Computed values

PET-OMAD-S (machine-learned potential) predicts that ZnAl2B6 (zinc aluminum boride) in P6/mmm has a formation energy per atom of 0.08 eV per atom.

AM05 gives NbHf3C2N2 in R3m (remark: doubtful: it includes the strain energy of another functional's geometry) a formation energy per atom of -1.43 eV per atom.

AM05 gives Sn2La2O5Se2 in I4/mmm (remark: doubtful: it includes the strain energy of another functional's geometry) a formation energy per atom of -2.02 eV per atom.

OFR2 gives Zr2HfWN4 (zirconium hafnium tungsten nitride) in C2/m (remark: doubtful: it includes the strain energy of another functional's geometry) a formation energy per atom of -1.54 eV per atom.

LDA predicts that AlB3N3As in P-6m2 has a formation energy per atom of 1.78 eV per atom.

PBEsol predicts that intermetallic Co4Pt3 in Imm2 has a formation energy per atom of -0.03 eV per atom.

r²SCAN gives Zn2GaAl3O8 in Cm a formation energy per atom of -2.59 eV per atom.

PBEsol predicts that HgPbS2 (mercury lead sulfide) in P-4m2 has a formation energy per atom of -0.21 eV per atom.